* cubic perovskite CaHfO3 (Pm-3m): DFT-PBE density 6.417 g cm⁻³, mean nearest-neighbour (NN) spacing 2.220 angstrom, lattice parameter a 4.101 angstrom, avg. NN distance at the Hf site (6 neighbors) 2.051 angstrom
* rhombohedral Ga3Al4P7 (#160), R3m order with 29% unlike pairs: DFT-r2SCAN density 3.099 g cm⁻³, mean nearest-neighbour (NN) spacing 2.366 angstrom, lattice parameter a 3.867 angstrom, lattice parameter c 66.28 angstrom
* hexagonal W2S3Se (#187): rev-vdW-DF2 density 8.071 g cm⁻³, mean nearest-neighbour (NN) spacing 2.439 angstrom, lattice parameter a 3.202 angstrom, lattice parameter c 25.15 angstrom, avg. NN distance at the W site (6 neighbors) 2.449 angstrom
* half-Heusler MnPdSb (F-43m): DFT-PBE density 7.819 g cm⁻³, mean nearest-neighbour (NN) spacing 2.693 angstrom, lattice parameter a 6.219 angstrom, avg. NN distance at the Pd site (8 neighbors) 2.693 angstrom; vs expt.: a = 6.246 Å (C1_b half-Heusler, 298 K)
* trigonal Al4TeSeS2 (#156), P3m1 order with 0% unlike pairs: PBE+D3(BJ) density 3.238 g cm⁻³, mean nearest-neighbour (NN) spacing 2.438 angstrom, lattice parameter a 3.724 angstrom, lattice parameter c 32.33 angstrom
* HfFe2SnSb (I4mm): DFT-PBE (remark: not the ground state) density 9.172 g cm⁻³, mean nearest-neighbour (NN) spacing 2.688 angstrom, lattice parameter a 3.519 angstrom, lattice parameter c 15.52 angstrom, avg. NN distance at the Sn site (9 neighbors) 3.003 angstrom
* tetragonal Ba3ZrTi2Se9 (#99): DFT-r2SCAN density 5.347 g cm⁻³, mean nearest-neighbour (NN) spacing 2.707 angstrom, lattice parameter a 5.118 angstrom, lattice parameter c 15.53 angstrom, average distance from the Se site to its first coordination shell 2.563 angstrom
* tetragonal WVGe2Si2 (#99): DFT-r2SCAN density 8.704 g cm⁻³, mean nearest-neighbour (NN) spacing 2.585 angstrom, lattice parameter a 3.230 angstrom, lattice parameter c 7.977 angstrom, avg. NN distance at the V site (10 neighbors) 2.617 angstrom
* triclinic In2Ga4ScAlS12 (#1): DFT-PBEsol density 3.950 g cm⁻³, mean nearest-neighbour (NN) spacing 2.361 angstrom, lattice parameter a 7.415 angstrom, length of lattice vector b 8.069 angstrom, lattice parameter c 8.074 angstrom, average distance from the S site to its first coordination shell 2.446 angstrom
* trigonal SbGaN2 (#156): DFT-PBEsol density 5.769 g cm⁻³, mean nearest-neighbour (NN) spacing 2.019 angstrom, lattice parameter a 3.232 angstrom, lattice parameter c 6.986 angstrom, avg. NN distance at the Sb site (4 neighbors) 2.424 angstrom
* tetragonal K2NaScF6 (#123), P4/mmm order with 33% unlike pairs: DFT-PBE density 2.640 g cm⁻³, mean nearest-neighbour (NN) spacing 2.191 angstrom
* Sc2TiAlO6 (Fm-3m): DFT-PBEsol density 4.252 g cm⁻³, mean nearest-neighbour (NN) spacing 1.984 angstrom, lattice parameter a 7.413 angstrom, avg. NN distance at the Sc site (12 neighbors) 2.621 angstrom